First-principles data

Crystal  Symmetry  System  Theory  Mean-field Curie temperature from disordered local moments [K]
orthorhombic ZrFeAl  Imma  transition: Curie  r2SCAN disordered spins  1357
cubic FeGa₄  Im3̄m  transition: Curie  r2SCAN disordered spins  1620